Simulation summary

According to r²SCAN+rVV10, the etch step (*Si)2(*SiF)SiF → the surface without it + SiF2(g) (SiF2 leaving, with its neighbour's F; biaxially strained by +2%) on Si(100)-(2×1), with one F on each dimer atom (1.23 nm² cell) (remark: for the first to leave a perfect terrace; its k-points omit Γ, so the gap may be too wide) has a theoretical thin-slab band gap including surface states after the reaction step and removal of any gaseous product of 0.69 eV.

At the r²SCAN+rVV10 level, the etch step (*N)2(*NH)Si(NH2) + HF(g) + H2O(g) → (*N)2(*NH)SiF + H2O(g) + NH3(g) (HF replacing NH2, with H2O as the proton's relay) on a-Si$_3$N$_4$ with 4.3 NH$_2$/nm² and 4.3 NH/nm² (reacting Si initially has N nearest neighbors at 1.71, 1.71, 1.81 and 1.85 Å and loses its bond to the one at 1.71 Å, 1.16 nm² cell) (remark: its edge-sharing tetrahedra may be unusually reactive; one patch of a glass that a learned potential made; one site of one small amorphous model; the surface is metastable, as it has a lower form) shows a theoretical thin-slab band gap including surface states after the reaction step and removal of any gaseous product of 3.86 eV.

At the HSE06-D3(BJ)//r²SCAN+rVV10 level, the reaction Si-O-H* + GaMe3 → Si-O-GaMe2* + CH4 (next cycle's ligand exchange; following O-H* + SiCl4 → O-SiCl3* + HCl and then O-SiCl3* + H2O → O-SiCl2(OH)* + HCl and then O-SiCl2(OH)* + H2O → O-SiCl(OH)2* + HCl and then O-SiCl(OH)2* + H2O → O-Si(OH)3* + HCl; the grafted Si is bonded to one O of the surface) on hydroxylated α-cristobalite SiO$_2$(101) (single silanols, 4.9 OH/nm²) (simulation cell of area 1.63 nm²) shows a theoretical gap between the highest occupied and lowest unoccupied levels of the unreacted thin slab (surface states included) of 7.65 eV, a position of the slab's highest filled level on the vacuum scale prior to the reaction step of -8.90 eV, a vacuum-referenced LUMO level of the slab prior to the reaction of -1.25 eV, a theoretical energy gap of the thin slab including surface states at the reaction's saddle point of 6.11 eV, a theoretical thin-slab band gap including surface states after the reaction and removal of any gaseous product of 6.12 eV and a highest occupied orbital energy E$_{HOMO}$ of the reacted slab (vacuum level at zero, any gaseous product desorbed) of -7.52 eV.

According to r²SCAN+rVV10, the etch step (*NH)(*O)SiF2 + HF(g) → (*NH)SiF3 + *OH (HF breaking the Si-O back bond, with a neighbouring group of the surface as the proton's relay; once the site has reacted with 1 HF) on amorphous Si2N2O with 1.7 NH2, 3.4 OH and 3.4 NH per nm² (at the Si that starts bonded to F at 1.58, F at 1.60, O at 1.62 and N at 1.68 Å, whose 1.62 Å bond breaks, 1.18 nm² cell) (remark: one patch of a glass that a learned potential made; one site of one small amorphous model; the surface is metastable, as it has a lower form) has a theoretical gap between the highest occupied and lowest unoccupied levels of the thin slab before reaction, including surface states of 4.40 eV.

According to HSE06-D3(BJ)//r²SCAN+rVV10, the reaction N-H* + ZrCl4 → N-ZrCl3* + HCl (first ligand exchange) on AlN(10-10) terminated by Al–NH$_2$ and N–H groups (one per surface Al and N, respectively) (simulation cell of area 0.93 nm²) has a theoretical gap between the highest occupied and lowest unoccupied levels of the unreacted thin slab (surface states included) of 4.92 eV, a position of the slab's highest filled level on the vacuum scale prior to the reaction step of -5.92 eV and a vacuum-referenced LUMO level of the slab prior to the reaction of -1.00 eV.